Calculated properties

a-InGaZnO4 (low density, 4.75 g/cc), O atom (bonded to 1 In, 1 Ga and 2 Zn; 3.47 Å from the defect) at interstitial H (charge +1; as a hydroxyl; nearest metals Zn at 2.4 Å, Ga at 2.5 Å, Ga at 2.6 Å, In at 2.8 Å and In at 3.0 Å) / LAK on r2SCAN geometries (remark: such values missed their lab check; a learned potential made the glass; includes a lasting rearrangement of the glass) / quadrupole coupling C_Q of ¹⁷O: -2.23 MHz